Simulation summary

| Crystal | Space group | Functional | V/N [Å^3/atom] |
|---|---|---|---|
| ScZrN2 | P4/mmm | TM | 11.7 |